formula	system	functional	remark	result
amorphous In-Ga-Zn-O (In:Ga:Zn = 1:2:1)	Ga atom (with a share of the trapped electrons; neighbours O at 1.85, 1.95 and 1.95 Å; nearest metal Ga at 2.46 Å; 6.24 Å from the defect) at interstitial H (charge -1; as a hydroxyl; nearest metals In at 2.7 Å, In at 2.9 Å, Ga at 3.1 Å, Ga at 3.2 Å and In at 3.2 Å)	LAK on r2SCAN geometries	such values missed their lab check; a learned potential made the glass; metals trap two of the electrons, and in HSE06 such forms are almost never as stable as charge +1; includes a lasting rearrangement of the glass	⁷¹Ga quadrupolar coupling constant C_Q -26.0 MHz; electric field gradient asymmetry parameter 0.76
low-density amorphous InGaZnO4 (5.53 g/cm³)	Ga atom (bonded to 5 O; to 6 O without the defect; 3.87 Å from the defect) at an O vacancy with one H 2.7 Å away (charge -1; as H on metal; the missing O was bonded to 1 Ga and 2 Zn; the metals nearest to the vacant site are Ga at 1.4 Å, Zn at 1.8 Å, Ga at 2.9 Å, Zn at 3.4 Å and Ga at 3.7 Å)	HSE06 on r2SCAN geometries	such values missed their lab check; a learned potential made the glass; metals trap two of the electrons, and in HSE06 such forms are almost never as stable as charge +1	⁷¹Ga quadrupolar coupling constant C_Q -28.8 MHz
a-In-Ga-O (cation ratio In:Ga = 2:1)	Ga atom (bonded to 4 O at 1.84 to 1.90 Å), non-defective cell, melt-quench realization 6	r²SCAN	such values missed their lab check; a learned potential made the glass	⁷¹Ga quadrupolar coupling constant C_Q 22.0 MHz; electric field gradient asymmetry parameter 0.16
amorphous In-Ga-Zn oxide (In:Ga:Zn = 1:3:2)	Ga atom (with a share of the trapped electrons; neighbours O at 1.89, 1.89 and 1.94 Å; nearest metal Ga at 2.39 Å; 2.52 Å from the defect) at an O vacancy (charge 0; the missing O was bonded to 3 Ga; nearest metals Ga at 1.6 Å, Ga at 2.5 Å, Zn at 2.6 Å, Ga at 2.6 Å and Ga at 3.3 Å)	LAK on r2SCAN geometries	such values missed their lab check; a learned potential made the glass	⁷¹Ga quadrupolar coupling constant C_Q -25.6 MHz; electric field gradient asymmetry parameter 0.37
amorphous In-Ga-Zn-O (In:Ga:Zn = 1:4:1)	Ga atom (bonded to 4 O; 3.65 Å from the defect) at an O vacancy holding two H (charge 0; as two H on metals; the missing O was bonded to 3 Ga; nearest metals Ga at 2.1 Å, Ga at 2.3 Å, Ga at 2.9 Å, Zn at 3.0 Å and Ga at 3.2 Å)	r²SCAN	such values missed their lab check; a learned potential made the glass; includes a lasting rearrangement of the glass	⁷¹Ga quadrupolar coupling constant C_Q -18.9 MHz; electric field gradient asymmetry parameter 0.59
amorphous In-Ga-Zn oxide (In:Ga:Zn = 4:1:1)	Ga atom (bonded to 4 O at 1.80 to 1.87 Å), defect-free, quenched sample 6	r²SCAN	such values missed their lab check; a learned potential made the glass	⁷¹Ga quadrupolar coupling constant C_Q -16.4 MHz; electric field gradient asymmetry parameter 0.86
am-Ga2O3	Ga atom (bonded to 5 O; 3.90 Å from the defect) at an O vacancy with one H 2.6 Å away (charge -1; as H on metal; the missing O was bonded to 4 Ga; the metals nearest to the vacant site are Ga at 1.5 Å, Ga at 1.8 Å, Ga at 2.3 Å, Ga at 2.3 Å and Ga at 3.3 Å)	LAK on r2SCAN geometries	such values missed their lab check; a learned potential made the glass; metals trap two of the electrons	⁷¹Ga quadrupolar coupling constant C_Q 17.5 MHz
a-In-Ga-O (cation ratio In:Ga = 1:1)	Ga atom (bonded to 4 O; 3.88 Å from the defect) at interstitial H (charge +1; as a hydroxyl; nearest metals In at 2.7 Å, In at 2.7 Å, In at 2.8 Å, Ga at 3.0 Å and Ga at 3.4 Å)	LAK on r2SCAN geometries	such values missed their lab check; a learned potential made the glass	⁷¹Ga quadrupolar coupling constant C_Q 12.9 MHz
amorphous In-Ga-Zn-O (In:Ga:Zn = 1:1:2)	Ga atom (bonded to 4 O; 3.01 Å from the defect) at an O vacancy holding two H (charge 0; as two H on metals; the missing O was bonded to 1 Ga and 2 Zn; nearest metals Ga at 1.9 Å, Zn at 1.9 Å, Zn at 2.1 Å, Zn at 3.1 Å and Ga at 3.3 Å)	LAK on r2SCAN geometries	such values missed their lab check; a learned potential made the glass	⁷¹Ga quadrupolar coupling constant C_Q -16.3 MHz
a-Ga-Zn-O (cation ratio Ga:Zn = 1:2)	Ga atom (bonded to 4 O; 3.30 Å from the defect) at an O vacancy holding two H (charge 0; as two H on metals; the missing O was bonded to 2 Ga and 1 Zn; nearest metals Zn at 1.7 Å, Ga at 2.3 Å, Ga at 2.3 Å, Zn at 3.4 Å and Ga at 3.4 Å)	LAK on r2SCAN geometries	such values missed their lab check; a learned potential made the glass	⁷¹Ga quadrupolar coupling constant C_Q 10.5 MHz
amorphous In-Ga-Zn-O (In:Ga:Zn = 1:1:4)	Ga atom (bonded to 4 O; 3.80 Å from the defect) at an O vacancy holding one H (charge -1; as H on metal; the missing O was bonded to 1 In and 2 Zn; nearest metals Zn at 1.6 Å, Zn at 1.8 Å, In at 1.8 Å, In at 2.8 Å and Zn at 2.8 Å)	LAK on r2SCAN geometries	such values missed their lab check; a learned potential made the glass; metals trap two of the electrons, and in HSE06 such forms are almost never as stable as charge +1	⁷¹Ga quadrupolar coupling constant C_Q 15.5 MHz
a-In-Ga-O (cation ratio In:Ga = 1:2)	Ga atom (bonded to 4 O; 3.10 Å from the defect) at an O vacancy (charge +2; the missing O was bonded to 3 Ga; nearest metals Ga at 2.2 Å, Ga at 2.6 Å, Ga at 2.6 Å, Ga at 3.1 Å and Ga at 3.2 Å)	LAK on r2SCAN geometries	such values missed their lab check; a learned potential made the glass; includes a lasting rearrangement of the glass	⁷¹Ga quadrupolar coupling constant C_Q 27.1 MHz
amorphous In-Ga-Zn-O (In:Ga:Zn = 3:2:1)	Ga atom (bonded to 5 O at 1.83 to 2.08 Å), non-defective cell, melt-quench realization 5	r²SCAN	such values missed their lab check; a learned potential made the glass	⁷¹Ga quadrupolar coupling constant C_Q -28.6 MHz; electric field gradient asymmetry parameter 0.32
a-Ga-Zn-O (cation ratio Ga:Zn = 1:1)	Ga atom (bonded to 5 O at 1.85 to 1.99 Å), non-defective cell, melt-quench realization 3	HSE06 on r2SCAN geometries	such values missed their lab check; a learned potential made the glass	⁷¹Ga quadrupolar coupling constant C_Q -8.5 MHz
a-In-Ga-O (cation ratio In:Ga = 1:5)	Ga atom (bonded to 5 O; 3.82 Å from the defect) at an O vacancy holding two H (charge +2; as one H on metal and a hydroxyl; the missing O was bonded to 3 Ga; nearest metals Ga at 1.8 Å, Ga at 2.1 Å, Ga at 2.1 Å, Ga at 3.1 Å and Ga at 3.6 Å)	LAK on r2SCAN geometries	such values missed their lab check; a learned potential made the glass; the sign means little, as η is near 1	⁷¹Ga quadrupolar coupling constant C_Q 12.6 MHz
a-Ga-Zn-O (cation ratio Ga:Zn = 2:1)	Ga atom (bonded to 4 O; 3.83 Å from the defect) at an O vacancy holding two H (charge +2; as one H on metal and a hydroxyl; the missing O was bonded to 2 Ga and 1 Zn; nearest metals Ga at 1.8 Å, Ga at 1.9 Å, Zn at 3.2 Å, Ga at 3.4 Å and Ga at 3.5 Å)	HSE06 on r2SCAN geometries	such values missed their lab check; a learned potential made the glass	⁷¹Ga quadrupolar coupling constant C_Q 20.5 MHz
a-Ga-Zn-O (cation ratio Ga:Zn = 1:5)	Ga atom (bonded to 5 O; 2.62 Å from the defect) at interstitial H (charge -1; as H on metal; nearest metals Zn at 1.6 Å, Ga at 2.6 Å, Zn at 2.7 Å, Zn at 3.0 Å and Ga at 3.0 Å)	HSE06 on r2SCAN geometries	such values missed their lab check; a learned potential made the glass; usually not the lowest form at this charge; includes a lasting rearrangement of the glass	⁷¹Ga quadrupolar coupling constant C_Q -13.6 MHz
amorphous In-Ga-Zn-O (In:Ga:Zn = 2:3:1)	Ga atom (bonded to 4 O at 1.80 to 1.94 Å), non-defective cell, melt-quench realization 5	HSE06 on r2SCAN geometries	such values missed their lab check; a learned potential made the glass	⁷¹Ga quadrupolar coupling constant C_Q 27.2 MHz
amorphous In-Ga-Zn-O (In:Ga:Zn = 1:3:6)	Ga atom (bonded to 4 O; 3.74 Å from the defect) at an O vacancy holding one H (charge +1; as H on metal; the missing O was bonded to 2 Ga and 2 Zn; nearest metals Zn at 1.8 Å, Ga at 1.9 Å, Ga at 2.4 Å, Zn at 2.4 Å and Ga at 3.5 Å)	r²SCAN	such values missed their lab check; a learned potential made the glass	⁷¹Ga quadrupolar coupling constant C_Q 17.1 MHz; electric field gradient asymmetry parameter 0.83
a-Ga-Zn-O (cation ratio Ga:Zn = 5:1)	Ga atom (bonded to 4 O; 3.15 Å from the defect) at interstitial H (charge +1; as a hydroxyl; nearest metals Ga at 2.3 Å, Ga at 2.4 Å, Ga at 2.7 Å, Ga at 2.9 Å and Ga at 3.1 Å)	HSE06 on r2SCAN geometries	such values missed their lab check; a learned potential made the glass	⁷¹Ga quadrupolar coupling constant C_Q 17.9 MHz